* bare monoclinic HfO2(001), surface Hf atom (bonded to 6 O and H; 1.0 Å below the adsorbate-free surface's top heavy atom) beside reacted SiH3(NiPr2) (split into C6H16NSi (on Hf and O) and H (on Hf)), coverage 0.95 per nm²: PBEsol ΔSCF on r2SCAN+rVV10 geometries (remark: its lab check passed, but had no case like this; the surface is metastable, as it has a lower form; other products may be lower; less sure for a transition metal in a compound) Hf 4f7/2 binding energy shift relative to the substrate peak -0.23 eV